When PuIn₃ (P4/mmm) (ε_biax = +1.6% in the (001) plane) is calculated with PET-OMat-S (machine-learned potential) (remark: not the ground state), the total energy per atom referenced to zero strain is 3.143 meV atom⁻¹ and the half-trace of the in-plane stress tensor (compression negative) is 1.220 GPa. We ran HSE on MgZn₃C₄N₈ (R3̄m) and found that its E_form is -0.18 eV per atom. When La₈IrRuZn₆ (Cmmm) (at p = 1 GPa) is calculated with OFR2, the DOS within ~0.4 eV of E_F is 0.768 states/eV per atom. When Ag₂Cu₃CoSn₂ (Pm) (at p = 6 GPa) is calculated with r²SCAN, the DOS within ~0.2 eV of E_F is 0.460 states/eV per atom. When AuNiS₂ (P2/c) is calculated with GGA-PBEsol, the E_form is -0.25 eV per atom. We ran r²SCAN+D3(BJ) on C₁₀H₆Cl₂N₂S₂ (P1̄) (at p = 1 GPa) and found that its lowest optical-branch frequency at the BZ center (negative for an imaginary mode) is 60.94 1/cm. We ran r²SCAN on TiCoPtAl (F-43m) and found that its DOS within ~0.2 eV of E_F is 0.202 states/eV per atom, its avg. Fermi velocity v_F is 2.919 10⁵ m/s, its spin polarisation in the vicinity of the Fermi level is 83.99 % and its maximum local spin moment is 1.686 μB. When Ti₆CrSb₂ (Amm2) (at p = 3 GPa) is calculated with PET-OMAD-S (machine-learned potential), the volume per atom is 16.7 A^3/atom. When ZrNi₈ (I4/mmm) (spin polarisation off) is calculated with DFT-LDA, the DOS within ~0.4 eV of E_F is 1.666 states/eV per atom. When CsRb₂ReO₄ (I4̄2m) is calculated with SevenNet-0 (machine-learned potential), the energy difference ΔE with respect to the I4̄ ordered configuration is -15.86 meV atom⁻¹. We ran HSE on Sc₂Co₉Ga (P4/mmm) and found that its E_form is -0.28 eV per atom. We ran PET-OMat-S (machine-learned potential) on CaZr4N5 (I4/m) and found that its bulk modulus B is 207 GPa.